{"compound": "dried amorphous SiO2, with strained, exposed Si and 1.4 free OH per nm²", "system": "C atom (bonded to 2 H, O and C; one of 3 alike) of intact adsorbed (3-aminopropyl)triethoxysilane, coverage 0.69 per nm²", "method": "r2SCAN ΔSCF on r2SCAN+rVV10 geometries", "remark": "not checked against measurements; one small patch, and a learned potential made the glass; the surface is metastable, as it has a lower form", "core-level C 1s binding-energy shift (relative to C bonded to 2 H, O and C in gaseous APTES) [eV]": 0.75, "initial-state part of the C 1s shift (relative to C bonded to 2 H, O and C in gaseous APTES) [eV]": 1.34, "final-state (screening) part of the C 1s shift (relative to C bonded to 2 H, O and C in gaseous APTES) [eV]": -0.59}